Computed values

Within PBEsol ΔSCF on r²SCAN+rVV10 geometries, a surface Cu atom (bonded to O, and to C, O and Mo of the adsorbate; 0.7 Å below the adsorbate-free surface's top heavy atom) beside intact adsorbed Mo(CO)6 on Cu2O(111) (clean surface) (coverage 0.81 × 10¹⁴ cm⁻²) (remark: its lab check passed, but had no case like this; another termination may be more stable; the surface is metastable, as it has a lower form; partly dissociated, with a bond stretched by over 18%; includes a rearrangement of the slab; a bond of the surface opens; less sure for a transition metal in a compound) is found to have a binding energy offset of the copper 2p3/2 photoemission peak from the substrate's own peak of 0.67 eV.